Simulation summary

According to OFR2, NbCo4Ti5 [P4/mmm] (at 6 GPa) (remark: doubtful) has a net spin moment of 0.3 μ_B/atom.

According to r²SCAN, ordered Ta2.5Nb2.5Mn [Pmm2] (Pmm2 order with 34% unlike pairs) has a DOS near EF (about ±0.4 eV) of 0.981 states/eV per atom and a total-energy difference E − E(ordered Pmmm) of -2.887 meV per atom.

According to r²SCAN, scheelite-type BaMoO4 [I41/a] (remark: doubtful) has an electron effective mass of 2.51 m0.

According to evGW0@r2SCAN, Cu2CdSiS3Se [Cm] has a calculated minimum direct band gap of 1.683 eV.